DFT results

DFT-r2SCAN predicts that a neutral Mg-site vacancy (V_{Mg}) (site 1 of 2) in Mg2RuFeO6 (R3, #146) (40-atom cell, from the pure elements) (remark: doubtful: the cells may be in different spin or electronic states, so their differences needn't come from the stated change) has a formation energy of 6.3 eV.
PET-OMat-S (machine-learned potential) gives Hf3Se(010) surface (Cmcm, #63) (10.2 Å film) a specific surface energy of 1.7 J/m2.